Calculated properties

formula	space group	measured	theory	remark	net spin moment [μ_B/atom]
Rb2InPaO5	Ima2	-	r2SCAN meta-GGA	-	0.0
BaSiF6	F-43m, cubic	-	GGA-PBE	-	0.0
MnCrO4	Cmcm, orthorhombic	Mn0.5Cr0.5O2 (alloy, orthorhombically distorted rutile, CaCl2 type, Pnnm): saturation moment per atom 0.107 μB	r2SCAN meta-GGA	-	0.0
BHS	P213, cubic	-	r2SCAN meta-GGA	-	0.0
half-Heusler LuPtSb	F-43m	-	HSE06 hybrid DFT	-	0.0
Ni2ZnGa	P4/mmm, tetragonal	-	r2SCAN meta-GGA	-	0.0
Tl6VI8	I4/mmm, tetragonal	-	r2SCAN+U+rVV10	the magnetic order is undecided	0.2
Li2Co3S4	C2/c, monoclinic	-	r2SCAN meta-GGA	-	0.0
K2FeF4	I4/mmm	-	HSE06 hybrid DFT	-	0.0
Y2NiSi3	P6/mmm, hexagonal	-	r2SCAN meta-GGA	-	0.0
PbSnBr4	Pmn21	-	optB86b-vdW	-	0.0
Al3Sn7	C2/m	-	r2SCAN meta-GGA	-	0.0